Formula	Symmetry	Method	Lowest optical phonon frequency at Γ (imaginary shown as negative) [1/cm]
zinc telluride	P6_3mc, #186	GGA-PBEsol	33.39
GdNaO2	I4_1/amd, #141	PET-OMat-S (machine-learned potential)	81.47
Co3NiRuSi10	Cm, #8	PET-OMat-S (machine-learned potential)	83.79
FeRuSe2Te2	P2/m, #10	PET-OMat-S (machine-learned potential)	112.6